{"compound": "VPt7Ge2", "space_group": "I4/mmm", "method": "PBEsol", "density of states within about 0.2 eV of the Fermi level [states/eV per atom]": 0.612, "spin polarisation near the Fermi level [%]": 17.62, "largest spin moment on one atom [μB]": 0.854}
{"compound": "tetragonal NbCo₄Ti₅", "space_group": "P4/mmm", "system": "under an applied pressure of 9 GPa", "method": "PBEsol+SOC", "density of states within about 0.2 eV of the Fermi level [states/eV per atom]": 1.200, "largest spin moment on one atom [μB]": 0.010}